First-principles data

DFT-LDA predicts that a (112̄0)-oriented Al₂C surface (P3̄m1) (7.7 Å film) has a density of electronic states g(E) within roughly 0.2 eV on either side of the Fermi level of 0.184 states/eV per atom.